gaseous VCl3(NHMe)⁺ (singlet, cation of: trichloro(methylamido)vanadium) was studied in ωB97X-D3(BJ) (remark: the ion is at best metastable), where its length of the shortest bond between central V and ligand Cl equals 2.054 angstrom, its longest V–Cl distance from the central atom to a ligand equals 2.078 angstrom, its V–N distance equals 1.733 angstrom, its minimum Cl-V-Cl angle equals 109 °, its θ_max(Cl–V–Cl) equals 113 ° and its smallest ∠(Cl–V–N) equals 107 °.
the reaction CH2CHCHCH* → CHCHCHCH* + H* on Si-terminated hexagonal MoSi2(10-11) was studied in RPBE//rev-vdW-DF2 (remark: not checked against measurements), where its ΔE_rxn (species adsorbed separately) equals -0.01 eV.
aqueous Si-O scission with HF as the etching species (Si(OSiH₃)(OH)₂-OSiH₃ cluster for SiO₂) (4 further explicit waters, etchant at 1 mol/L, associative path) was studied in ωB97M-V/SMD//B3LYP-D4 (remark: this method missed its lab check; in ωB97M-V/SMD it lies below a neighboring minimum, so is no barrier from that side), where its Gibbs free energy change from the isolated reactants to the second transition state (hydrogen transfer) at 25 °C equals 44.3 kJ/mol and its Gibbs free energy of TS3 (Si-O bond cleavage) relative to the separated reactants at 25 °C equals 43.3 kJ/mol.
Within RPBE//PBE0-D3(BJ), the gas-phase reaction AlCpI2 → AlI2 + Cp (remark: not checked against measurements) is found to have an enthalpy of reaction at 298 K of 249.0 kJ/mol.